Computed values

Task: estimate the DFT-r2SCAN result for Mo5B2P in Fmmm.
Answer: density of electronic states g(E) within roughly 0.4 eV on either side of the Fermi level 0.614 states/eV per atom

Q: What does DFT-HSE06 give for the ordered Mn₂Ga₀.₅Al₂.₅(100) surface in C2/m (11.8 Å film)?
A: The density of electronic states g(E) within roughly 0.2 eV on either side of the Fermi level is 0.381 states/eV per atom, the spin polarization near the Fermi level is -34.73 % and the maximum site-projected spin moment is 4.300 μ_B.